DFT results

gallium on the arsenic site near the Al2O3/In0.5Ga0.5As(110) interface, 3.1 Å into the In0.5Ga0.5As from interface 1, the upper (110) face of In0.5Ga0.5As against Al2O3, at a site bonded to 2 Ga + 2 In
functional: HSE
remark: one site in one model; a metastable level; this method missed its lab check
defect transition level (+2/+1) above EV of In0.5Ga0.5As: 0.07 eV
distance below the In0.5Ga0.5As CBM of the Fermi level at which charge states +2 and +1 have equal formation energy: 0.45 eV
+2/+1 CTL referenced to the VBM of amorphous Al2O3: 4.15 eV
thermodynamic transition level (+2/+1), energy below the conduction band minimum of amorphous Al2O3: 1.29 eV